Calculated properties

Ir1 O2 Rb1 (space group R-3m) by mBJ → calculated Tran–Blaha modified Becke–Johnson (TB-mBJ) electronic band gap 2.53 eV
half-Heusler TiPtGe (space group F-43m) by mBJ → calculated Tran–Blaha modified Becke–Johnson (TB-mBJ) electronic band gap 1.08 eV
AcRh (space group Fm-3m) by mBJ → calculated Tran–Blaha modified Becke–Johnson (TB-mBJ) electronic band gap 0.00 eV
Pd1 Rb2 Sb2 (space group Cmcm) by mBJ → calculated Tran–Blaha modified Becke–Johnson (TB-mBJ) electronic band gap 1.00 eV